First-principles data

According to r²SCAN+rVV10, the reaction O-AlMe2* + H2O + H2O → O-AlMe(OH)* + CH4 + H2O (co-reactant's ligand exchange; following O-H* + AlMe3 → O-AlMe2* + CH4; the grafted Al is bonded to one O and one OH of the surface) on α-cristobalite SiO2(101) with 4.9 single silanols per nm² (1.63 nm² cell) (remark: this method missed its lab check on barriers; other bonds change too) has a barrier height referenced to the adsorbed state of 0.62 eV. According to r2SCAN, an O atom (bonded to 1 In, 1 Ga and 1 Zn; 3.09 Å from the defect) at an O vacancy holding two H (charge +2; as one H on metal and a hydroxyl; the missing O was bonded to 2 In and 1 Zn; nearest metals In at 2.0 Å, In at 2.3 Å, Zn at 2.7 Å, Ga at 3.4 Å and Ga at 3.6 Å) in amorphous InGaZnO4 (remark: such values missed their lab check; a learned potential made the glass; the structure isn't a minimum in HSE06) has a NQCC C_Q for ¹⁷O of 5.10 MHz and a quadrupolar asymmetry of 0.52.